Computed values

Compound; Case; Functional; Remark; Result
t-phase (P42/nmc) HfO2 with Ta dopants on 12.5% and compensating vacancies on 3.12% of the cation sublattice; fully relaxed, single Hf27Ta4O64 SQS; r2SCAN+rVV10; the tetragonal cell is distorted, and is tetragonal only on average; volume per cation site 32.98 Å³
an extra Ag atom in amorphous Ru37Ta37N26; relaxed from the largest voids, mean over sites; DFT-r2SCAN; "this method missed its lab check; a learned potential made the glass; single hops understate the barrier to diffusion"; "barrier of the easiest single hop 1.63 eV; solution energy at the easiest hop's saddle (against bulk Ag) 3.99 eV"
F-43m SiGe containing 3.7×10²⁰ cm⁻³ of N_Si defects (1.56% of Si sites); neutral dopants arranged periodically in an ordered alloy, fixed undoped r2SCAN cell, without spin-orbit interaction; DFT-r2SCAN; not checked against measurements; calculated change in the band gap on doping (between the host-like band edges) 0.052 eV
monoclinic HfO2, space group P21/c, doped with lead (6.25% of cation sites) and containing 3.12% compensating oxygen vacancies; fully relaxed, single Hf30Pb2O62 SQS; DFT (LDA); not checked against measurements; mean optical permittivity 5.17